Crystal; System; Functional; Remark; Result
a shorted capacitor of wurtzite AlN (0001) between Si-ended NiSi2(001) electrodes; 8 cation planes thick, fluorite-type NiSi2 strained to fit the film, abrupt single-domain model; r²SCAN+rVV10; not checked against measurements; mean out-of-plane polar cation–anion off-centring in the bulk material 0.59 Å
reaction Ti(CH3)Cl3* + H* → Ti(CH3)Cl2* + HCl* on Si-terminated C54-TiSi2(111); -; rev-vdW-DF2; -; "Ti–Cl distance in the transition state, breaking bond 3.54 Å; transition-state Cl–H distance for the bond being formed 1.32 Å; absolute value of the transition-state imaginary frequency, frozen slab 44 cm^-1; Bader charge on the adsorbate in the transition state (net) -0.33 e; ZPE difference between transition state and initial state -0.03 eV"